DFT results

When the reaction Al(HCOO)* + HCOOH(g) → Al(HCOO)2* + H* (on O) at a top Al atom (originally bonded to 3 O) on bare a-Al$_{2}$O$_{3}$ slab (surface unit cell of 1.11 nm²) is calculated with rev-vdW-DF2//r2SCAN+rVV10 (remark: not checked against measurements; one patch of a glass that a learned potential made), the ΔE$_{uptake}$ of the ligand is -2.57 eV.
We ran ωB97M-V//r2SCAN+rVV10 on the reaction Hf* + F* + Hdmae(g) → Hf(dmae)* + HF(g) (dmae = 2-dimethylaminoethoxide) at a top Hf atom (originally bonded to already come out onto the surface, 6.3 Å from its site, and has 6 F) on HfO$_{2}$(-111) (monoclinic, fluorinated surface, 18.3 F/nm²) (reconstructed surface, 1.31 nm² cell) (remark: not checked against measurements; the surface has many rebuilt forms, and lower ones may exist; the surface is metastable, as it has a lower form) and found that its ΔE$_{uptake}$ of the ligand is -0.88 eV.
When the reaction AlCl2* + F* + SiCl4(g) → AlCl3* + SiFCl3(g) at a top Al atom (originally bonded to 5 F) on alpha-AlF$_{3}$ (01-12), 5-fold coordinated site (surface unit cell of 1.92 nm²) is calculated with rev-vdW-DF2//r2SCAN+rVV10 (remark: not checked against measurements; a state may be metastable), the ΔE$_{uptake}$ of the ligand is 0.92 eV.